Computed values

With r2SCAN+rVV10, we obtain for AgBiCdSe3 (Imm2) a lowest optical vibration at Γ of 20 cm⁻¹ and a top vibration frequency of 167 cm⁻¹.
With r²SCAN, we obtain for CuLiPdSb (F-43m, cubic) a formation energy of -0.39 eV/atom.
With r2SCAN+rVV10, we obtain for sodium bismuth tungstate (NaBiW2O8) (I-4, tetragonal) a lowest optical vibration at Γ of 71 cm⁻¹ and a highest vibration at Γ, with the longitudinal shift of 919 cm⁻¹.
With r²SCAN, we obtain for zirconium monophosphide (ZrP) (R3m, rhombohedral) a magnetic moment of 0.00 μB/atom.
With r²SCAN, we obtain for ScNiZnAl (F-43m) a resistivity at 300 K of a square wire 8 nm wide in r2SCAN of 34.9 μΩ cm.
Calculations on CaNiO2 (Fd-3m, cubic) (start: HSE06) with spin-polarised G0W0@HSE06 (with PBEsol+U's spin-orbit coupling added) yield a band gap by G0W0 from HSE06 with spin-orbit coupling of 5.59 eV, a splitting of the conduction edge between the spins by G0W0 from HSE06 with spin-orbit coupling of 0.17 eV and a margin from the conduction edge up to the lowest empty d level by G0W0 from HSE06 with spin-orbit coupling of 0.21 eV.
With r²SCAN, we obtain for Ce2ZrO6 (P-3m1) a magnetic moment of 0.00 μB/atom.
Calculations on GeO4Rb2Sr (Pc, monoclinic) with r²SCAN yield a computed least direct gap of 3.55 eV.
With r²SCAN, we obtain for CaClO3V (Pnma, orthorhombic) a volume of 17.5 Å³/atom.
Calculations on CsCl-type MgRh (element: Rh) with r²SCAN yield a mean screening shift of Rh 3d5/2 of 0.33 eV.
With GGA-PBEsol, we obtain for CsCl-type LiAg (Pm-3m) a resistivity at 300 K of 7.2 μΩ cm.
With r²SCAN, we obtain for Ag3Pd5Th6 (R3, rhombohedral) a magnetic moment of 0.00 μB/atom.